Computed values

We ran DFT-PBE on AsIn₃P₂ in I4̄m2 and found that its bulk modulus is 53 GPa.
We ran SevenNet-0 (machine-learned potential) on AuCl₃Li₂ in Cmcm (remark: without LO-TO splitting) and found that its highest zone-center phonon is 360 cm-1.
When CdCuO₇V₂ in C2 is calculated with DFT (LDA), the formation energy is -2.03 eV/atom.
We ran PET-OMat-S (machine-learned potential) on Ge₁₁Sn₅ in Pm (+1.6% (001) biaxial strain) and found that its energy relative to the unstrained cell is 4.671 meV/atom and its mean in-plane stress, positive in tension is 1.643 GPa.
We ran vdW-DF-C09 on As₂Ga₅P₃ in R3m and found that its electron effective mass is 0.07 m_e.
We ran SevenNet-l3i5 (machine-learned potential) on Na2KTlF6 in Fm-3m and found that its lowest optical phonon at the zone centre (negative if imaginary) is -118.9 cm⁻¹.
When Cd₂SeTe in P4̄m2 (-2.4% (001) biaxial strain) is calculated with DFT-PBEsol, the strain normal to the (001) plane is 3.338 %.
We ran DFT-PBE on CrCoSi6P6 in P21 and found that its lattice constant a is 6.028 Å, its lattice constant b is 5.822 Å, its lattice constant c is 13.06 Å and its β of the conventional cell is 90.60 °.